First-principles data

DFT-LDA gives a (101) film of MgTi2Ir2 (about 11 Å thick (on the ordered crystal's own axes), with Rh for the outermost Ir) a work function of 3.97 eV.